Simulation summary

| Compound | Case | Functional | Remark | Long-range migration barrier from the deepest site (charge +2) [eV] |
|---|---|---|---|---|
| low-density a-InGaZnO4 containing one V_O, ρ = 5.53 g cm⁻³ | mean over samples | hybrid DFT (HSE06) | a learned potential made the glass; not checked against measurements | 1.43 |